## RuP (space group Pnma, orthorhombic)
rev-vdW-DF2 results
remark: not checked against measurements; has imaginary modes
formation energy from the elements (from solid Ru and black phosphorus): -0.55 eV atom⁻¹